Calculations on BaSrZrTiO6 in P42/mmc with r²SCAN (remark: doubtful) yield a direction-averaged hole mass mh (harmonic mean) of 1.246 m0. With WC, we obtain for tricalcium tungstate in #148 (remark: doubtful) a direction-averaged hole mass mh (harmonic mean) of 3.876 m0.